{"formula": "orthorhombic tridymite (silica)", "sg": "C2221", "case": "+2.4% biaxial strain in the (001) plane", "xc": "mBJ", "calculated bandgap [eV]": 8.7, "experiment": "unstrained SiO2 (amorphous, fused silica): band gap 8.9 eV"}
{"formula": "InGa2PBi2", "sg": "I-4m2", "case": "+1.5% biaxial strain in the (001) plane", "xc": "rev-vdW-DF2", "electronic DOS in a window of about ±0.2 eV centered on the Fermi energy [states/eV per atom]": 0.154}
{"formula": "Sn2SSe3", "case": "ultrathin sheet", "xc": "PBE", "remark": "doubtful", "E_vac − E_VBM [eV]": 6.1}
{"formula": "Pd2Ni6GeSi7", "sg": "Pm", "xc": "MS2", "calculated bandgap [eV]": 0.0}
{"formula": "LiPdGa2", "sg": "Fm-3m", "case": "at 10 GPa", "xc": "LDA", "remark": "without LO-TO splitting", "maximum zone-center phonon frequency (no LO-TO splitting) [1/cm]": 409}
{"formula": "nickel tungstate (NiWO4)", "sg": "P2/c", "case": "-1.2% uniaxial strain along [001]", "xc": "r2SCAN", "net magnetization [μB/atom]": 0.3}
{"formula": "NiAs-type manganese selenide", "sg": "P63/mmc", "case": "+3% biaxial strain in the (0001) plane, other dimensions held", "xc": "r2SCAN", "net magnetization [μB/atom]": 0.0}
{"formula": "tungsten trisulfide (WS3)", "sg": "Imma", "xc": "optB88-vdW", "calculated bandgap [eV]": 0.0}
{"formula": "NdGa3", "sg": "Pm-3m", "xc": "PBEsol", "a-axis length [Å]": 4.257, "D_calc [g/cm³]": 7.608, "average nearest-neighbor distance [Å]": 3.010, "shortest Ga–neighbor distance in the first coordination shell [Å]": 3.010, "largest Ga–ligand distance in the first coordination shell [Å]": 3.010}
{"formula": "ZnNi3O4", "sg": "R-3m", "xc": "PBE0", "largest local spin magnetic moment μ_spin [μ_B]": 1.654}
{"formula": "W3GaC", "sg": "Pm-3m", "xc": "SevenNet-l3i5 (machine-learned potential)", "remark": "without LO-TO splitting", "maximum zone-center phonon frequency (no LO-TO splitting) [1/cm]": 505}
{"formula": "CuPt-ordered In2PAs", "xc": "LDA", "remark": "doubtful: so small a gap may close between the k-points", "calculated bandgap [eV]": 0.0}
{"formula": "Sn2Ge3Si7", "sg": "Cm", "case": "+3% uniaxial strain along [001]", "xc": "GFN1-xTB (tight binding)", "mean atomic volume [A^3/atom]": 24}
{"formula": "In2AsSb", "sg": "P-4m2", "xc": "r2SCAN", "formation energy from the elements [eV per atom]": -0.3}
{"formula": "Zr2N2O", "sg": "I4/mmm", "xc": "PBE", "remark": "doubtful", "hole effective mass (harmonic mean over directions) [m₀]": 0.672}
{"formula": "SiTeO4", "sg": "Cmmm", "xc": "PBEsol", "remark": "without LO-TO splitting", "maximum zone-center phonon frequency (no LO-TO splitting) [1/cm]": 752}
{"formula": "ruthenium tetroxide (RuO4)", "sg": "C2/c", "case": "+1.5% biaxial strain in the (100) plane", "xc": "rev-vdW-DF2", "average electron effective mass [m₀]": 2.51}
{"formula": "SrCo2O3", "sg": "Cmmm", "case": "spins alternating (001) planes", "xc": "PW91+U", "remark": "doubtful: it includes the strain energy of another functional's geometry", "energy relative to the ferromagnetically initialized state [meV per Co atom]": 149.8}
{"formula": "In3GaP4", "sg": "P-43m", "xc": "PBE", "formation energy from the elements [eV per atom]": -0.3}
{"formula": "Sn2Sb2Se5", "sg": "Cm", "case": "-1% uniaxial strain along [100]", "xc": "LDA", "mean atomic volume [A^3/atom]": 27}
{"formula": "MgZnO2", "sg": "Cm", "case": "-3% biaxial strain in the (001) plane, other dimensions held", "xc": "PBEsol", "average nearest-neighbor distance [Å]": 1.929, "shortest O–neighbor distance in the first coordination shell [Å]": 1.919, "largest O–ligand distance in the first coordination shell [Å]": 1.952}
{"formula": "Zr2CrB2", "sg": "P4/mbm", "case": "no spin", "xc": "PBE", "a-axis length [Å]": 6.201, "c-axis length [Å]": 3.403, "D_calc [g/cm³]": 6.498, "average nearest-neighbor distance [Å]": 2.240}
{"formula": "YScInN3", "sg": "P3m1", "xc": "HSE06", "calculated bandgap [eV]": 2.2}
{"formula": "Ba2TiSnO6", "sg": "P4/mmm", "case": "-1% biaxial strain in the (001) plane", "xc": "r²SCANh", "calculated Eg^dir [eV]": 3.322}
{"formula": "MgCd3Se4", "sg": "Amm2", "case": "-1.5% uniaxial strain along [100]", "xc": "r2SCAN", "mean atomic volume [A^3/atom]": 28}
{"formula": "ZrPtS4", "sg": "P2/m", "case": "-1.5% uniaxial strain along [010]", "xc": "PBE+D3(BJ)", "largest Pt–ligand distance in the first coordination shell [Å]": 2.445, "average Poisson strain [%]": 0.461}
{"formula": "HfTi3", "sg": "Imm2", "case": "+2.4% uniaxial strain along [100]", "xc": "r2SCAN", "calculated bandgap [eV]": 0.0}
{"formula": "MnWCoNi", "sg": "Fmmm", "case": "+1.5% biaxial strain in the (001) plane, other dimensions held", "xc": "LDA", "DOS at EF [states/eV per atom]": 1.376, "⟨σ∥⟩ (tension positive) [GPa]": 10.29}
{"formula": "ScGaO3", "sg": "P63cm", "xc": "PBEsol", "elastic stiffness constant C44 [GPa]": 110.9, "νH": 0.302, "longitudinal sound speed in the polycrystalline material [km/s]": 7.832, "aggregate shear-wave velocity VS [km/s]": 4.168, "Debye temperature derived from elastic moduli [K]": 626.8}
{"formula": "W2Mo2STe7", "case": "sheet, +2.25% biaxial strain in its plane", "xc": "LDA", "calculated bandgap [eV]": 0.0}
{"formula": "Hf3SnO8", "sg": "C2/m", "case": "on the lattice of Ge3SnO8", "xc": "r2SCAN", "remark": "doubtful: a control may not isolate what it is meant to, or may not be quite as described", "calculated Eg^dir [eV]": 4.553}
{"formula": "Mg2CdZnS4", "sg": "Pm", "xc": "MACE-MPA-0 (machine-learned potential)", "mean atomic volume [A^3/atom]": 23}